Simulation summary

Formula & Space group & Method & Result \\
\hline
ordered Rb$_{0.5}$Na$_{1.5}$Ga$_2$Se$_3$ & C2/m & r2SCAN+rVV10 & distance between nearest gallium atoms 2.40 Å; minimum Ga–Se interatomic distance 2.44 Å; minimum Na–Se interatomic distance 3.01 Å; minimum Rb–Se interatomic distance 3.21 Å \\
F2 H2 N1 P1 & P2$_1$/c & r2SCAN+rVV10 & minimum N–H interatomic distance 1.01 Å; minimum P–F interatomic distance 1.60 Å \\